compound	space group	case	lab value	method	result
FeO (iron(II) oxide)	P4_2/mmc	in the unit cell of CuO	-	CHGNet 0.3.0 (machine-learned potential)	lowest optical phonon at the zone centre (negative if imaginary) 78.84 cm⁻¹
TiO2 (titanium dioxide)	Pnma	-	TiO2 (rutile, P42/mnm): thermal conductivity = 8.3 W/(m K) (298 K, orientation average from single-crystal values)	r²SCAN	lowest optical phonon at the zone centre (negative if imaginary) 60.33 cm⁻¹; mean lattice thermal conductivity at 300 K 8.503 W/(m K); mean lattice thermal conductivity at 300 K with a single isotope of each element 8.538 W/(m K)
TiIr7	Fm-3m	+1% biaxial strain in the (001) plane	-	r²SCAN	lowest optical phonon at the zone centre (negative if imaginary) 98.17 cm⁻¹
Zn4SSe3	P3m1	-0.5% biaxial strain in the (0001) plane	-	GGA-PBEsol	lowest optical phonon at the zone centre (negative if imaginary) 42.90 cm⁻¹; mean electronic relative permittivity 6.937; long-wavelength refractive index (mean over directions) 2.634
Sc3N2	R-3m	-	-	r²SCAN	lowest optical phonon at the zone centre (negative if imaginary) 136.5 cm⁻¹
CsC	P-62m	-	-	GGA-PBEsol	lowest optical phonon at the zone centre (negative if imaginary) -42.07 cm⁻¹; mean electronic relative permittivity 3.246; long-wavelength refractive index (mean over directions) 1.802; birefringence (extraordinary less ordinary index) 0.072
TaS2H	R3m	-	-	optB88-vdW	lowest optical phonon at the zone centre (negative if imaginary) 251.7 cm⁻¹
MoRhP	P-62m	-	-	GGA-PBEsol	lowest optical phonon at the zone centre (negative if imaginary) 121.6 cm⁻¹; resistivity from phonons at 300 K (in the basal plane) 72.87 μΩ cm; resistivity from phonons at 300 K (along c) 75.96 μΩ cm; electron-phonon coupling constant λ 0.331; electrons' mean free path at 300 K 4.183 nm
Zr3N	P6322	-	-	GGA-PBEsol	lowest optical phonon at the zone centre (negative if imaginary) 94.96 cm⁻¹
L12-ordered Ni3Co	-	-	-	rVV10	lowest optical phonon at the zone centre (negative if imaginary) 199.8 cm⁻¹
Ti3Sn2S5Se5	P3m1	-	-	rVV10	lowest optical phonon at the zone centre (negative if imaginary) -60.46 cm⁻¹
HgZn3Se3Te	P3m1	-	-	Stillinger-Weber (force field)	lowest optical phonon at the zone centre (negative if imaginary) 37.69 cm⁻¹